Simulation summary

With r²SCAN ΔSCF on r²SCAN+rVV10 geometries, we obtain for a surface Ru atom (bonded to H and 9 Ru, and to C of the adsorbate; level with the adsorbate-free surface's top heavy atom) beside intact adsorbed butanal on pristine ruthenium (0001) substrate (coverage 0.99 per nm²) (remark: its lab check passed, but had no case like this) a Ru 3d5/2 binding energy (referenced to the Fermi level, calibrated to one measured line) of 279.78 eV, a Ru 3d5/2 CLS relative to the substrate component of -0.22 eV, an initial-state Ru 3d5/2 chemical shift referenced to the substrate signal of -0.22 eV and a final-state relaxation term in BE(Ru 3d5/2) − BE(substrate Ru 3d5/2) of 0.00 eV.